At the r²SCAN level, the (101) In2Ni surface [#140] (6.3 Å film) (remark: doubtful) shows a near-Fermi-level density of states (DOS, window half-width ≈ 0.2 eV) of 0.581 states/eV per atom.